Computed values

compound & system & functional & remark & result \\
\hline
amorphous-phase In$_{2}$O$_{3}$ & reaction In-O + HCl → In-Cl + H-O of one molecule with one In-O bond, at one 2.33 Å bond picked for a low transition state, with the attacked In bonded to 6 O, and the leaving O to 4 In at angles of 105°, 120° and 134° to the bond, in the product & r²SCAN+rVV10 & a learned potential made the glass; other bonds change too; the molecule falls apart with no barrier & distance from the attacked In to the leaving O 3.83 Å; distance from the attacked In to the molecule's Cl 2.70 Å; distance from the molecule's Cl to the transferred H 2.06 Å; distance from the leaving O to the transferred H 0.98 Å \\
amorphous-phase InGaZnO$_{4}$ & reaction In-O + H2 → In-H + H-O of one molecule with one In-O bond, at one 2.18 Å bond picked as typical, with the attacked In bonded to 5 O, and the leaving O to 1 Ga, 1 Zn and 1 In at angles of 114° and 126° to the bond, in the product & r²SCAN+rVV10 & a learned potential made the glass; other bonds change too; reducing the cations instead may be far more favourable & distance from the attacked In to the leaving O 3.26 Å; distance from the attacked In to the molecule's attacking H 1.97 Å; distance from the molecule's attacking H to the transferred H 2.02 Å; distance from the leaving O to the transferred H 0.99 Å \\